Computed values

rhombohedral KPrS2 in #166; HSE06 hybrid DFT; calculated band gap: 0.00 eV